formula, case, method, remark, reaction energy of the ligand's uptake [eV]
β-ZrF4(-111) surface, "reaction Zr* + F* + H2(g) → ZrH* + HF(g) at a top Zr atom (originally bonded to 6 F), 1.80 nm² cell", ωB97M-V//r2SCAN+rVV10, not checked against measurements, 2.31
α-AlF3(01-12) at its sixfold site, "reaction Al(CH3COO)2* + F* + CH3COOH(g) → Al(CH3COO)3* + HF(g) at a top Al atom (originally bonded to 6 F), 1.92 nm² cell", RPBE//r2SCAN+rVV10, not checked against measurements; a state may be metastable, 1.07
ScF3(100) at its fivefold site, "reaction Sc* + F* + iPrOH(g) → Sc(OiPr)* + HF(g) at a top Sc atom (originally bonded to 5 F), 1.62 nm² cell", RPBE//r2SCAN+rVV10, not checked against measurements; includes a rearrangement of the surface, 0.93
surface-fluorinated monoclinic ZrO2(-111) (F coverage: 18.0 atoms/nm²), "reaction Zr* + F* + H2O(g) → Zr(OH)* + HF(g) at a top Zr atom (originally bonded to 6 F; already out on the surface, 6.4 Å from its lattice site), in a rebuilt form of the surface, 1.33 nm² cell", rev-vdW-DF2//r2SCAN+rVV10, "not checked against measurements; includes a rearrangement of the surface; the surface has many rebuilt forms, and lower ones may exist; the surface is metastable, as it has a lower form", 0.63
GaF3 (01-12) facet at its site of sixfold coordination, "reaction GaBr2* + F* + SiBr4(g) → GaBr3* + SiFBr3(g) at a top Ga atom (originally bonded to 6 F), 2.01 nm² cell", RPBE//r2SCAN+rVV10, not checked against measurements; a state may be metastable, 0.17
δ-ZnCl2(100) surface, "reaction ZnI* + Cl* + HI(g) → ZnI2* + HCl(g) at a top Zn atom (originally bonded to 4 Cl), 1.82 nm² cell", RPBE//r2SCAN+rVV10, not checked against measurements, -0.07
"GaN(0001), with three F for every four top Ga atoms", "reaction Ga* + F* + Si(CH3)3(OCH3)(g) → Ga(OCH3)* + SiF(CH3)3(g) at a top Ga atom (originally bonded to 3 N and 3 F), 1.40 nm² cell", RPBE//r2SCAN+rVV10, not checked against measurements; the polar slab has an unscreened field, -0.76
(110) CuBr, "reaction Cu* + Br* + Hhfac(g) → Cu(hfac)* + HBr(g) at a top Cu atom (originally bonded to 3 Br), 1.78 nm² cell", RPBE//r2SCAN+rVV10, "not checked against measurements; a state may be metastable; the whole slab distorted, so it may not be the real surface", 1.75